Computed values

At the HSE06 level, Gd_Ga in Al1 Ga1 Sb2 (No. 115) (ordered alloy) shows a shortest Gd–Sb separation, defect charge 0 of 2.95 angstrom and an off-center displacement of Gd (charge state 0) of 0.09 angstrom.